Computed values

| Compound | Symmetry | Case | Method | Remark | Result | expt. |
|---|---|---|---|---|---|---|
| Au$_6$Cu$_5$In | #10 | - | HSE06 | - | computed band gap E$_g$ 0.00 eV | - |
| orthorhombic PtSi | - | - | r²SCAN | - | lattice parameter a 5.617 angstrom; lattice constant b 3.605 angstrom; cell length c 5.958 angstrom; density 12.29 g/cm^3; average nearest-neighbor distance 2.417 angstrom; minimum interatomic distance 2.417 angstrom | a = 5.93 Å (oP8, on the paper's own axes), density 12.4 g/cm³ (300 K) |
| Hf$_3$Si$_3$N$_8$ | #5 | neutral N vacancy (site 3 of 4), 28-atom supercell, referenced to the pure elements | SevenNet-l3i5 (machine-learned potential) | - | ΔE$_f$ 3.74 eV | - |
| YScGa | #129 | (1 0 0) surface, 6.4 Å thin film | r²SCAN | - | DOS within ~0.2 eV of E$_F$ 1.310 states/eV per atom | - |
| KTlS | #11 | - | AK13 | - | computed largest E$_g$ near the Fermi energy 2.924 eV; computed highest occupied to lowest unoccupied eigenvalue gap 2.924 eV | - |
| Mo$_2$N | #59 | neutral N vacancy, 24-atom simulation cell, N-rich chemical potentials | r²SCAN | - | ΔE$_f$ 1.87 eV | - |
| TiAu$_2$ | #139 | (1 0 1) surface, 6.3 Å thin film | HSE06 | - | DOS within ~0.2 eV of E$_F$ 0.479 states/eV per atom; spin polarisation near the Fermi level 22.12 %; max. atomic spin moment m$_s$ 1.017 Bohr magnetons | - |
| ordered IrGa$_{0.2}$Al$_{0.8}$ | #123 | - | EV93 | - | DOS within ~0.4 eV of E$_F$ 0.372 states/eV per atom | - |
| Sc$_{10}$BC | #12 | - | PBEsol | - | avg. distance from C to its 6 NNs 2.250 angstrom; avg. distance from B to its 6 NNs 2.353 angstrom | - |
| SrSeO$_3$ | #62 | S atom occupying a Se lattice site, 1 in every 8 substituted | HSE06 | - | lattice parameter a 12.57 angstrom; lattice constant b 5.480 angstrom; cell length c 4.466 angstrom; average distance from the impurity site to the 3 nearest atoms 1.530 angstrom; relative change in volume per atom -0.876 % | - |
| Ca$_4$Al$_2$N | #141 | (1 1 0) surface, 6.8 Å thin film | PBEsol | - | work function φ 2.77 eV | - |
| MgIn2As2 | - | (10-10) film, about 10 Å thick (on the ordered crystal's own axes), with Ga for the outermost In | WC | doubtful | DOS within ~0.2 eV of E$_F$ 0.579 states/eV per atom | - |
| AuCu | #164 | Co atom occupying a Cu lattice site, 1 in every 18 substituted | r²SCAN | - | lattice parameter a 2.785 angstrom; cell length c 8.892 angstrom; average distance from the impurity site to the 12 nearest atoms 2.687 angstrom; relative change in volume per atom 0.122 % | - |
| Cu$_3$SiTe$_4$ | #121 | Li atom occupying a Cu lattice site (site 2 of 2), 1 in every 12 substituted | EV93 | - | DOS within ~0.4 eV of E$_F$ 0.473 states/eV per atom | - |
| Hf$_3$Se$_2$Te$_4$ | #156 | neutral Se vacancy (site 1 of 2), cell size N$_{atoms}$ = 36 | rev-vdW-DF2 | doubtful | DOS within ~0.4 eV of E$_F$ 0.346 states/eV per atom | - |
| Mg$_3$PdCu | #63 | (1 0 0) surface, 8.9 Å thin film | PET-OMat-S (machine-learned potential) | - | surface energy 0.92 J/m2 | - |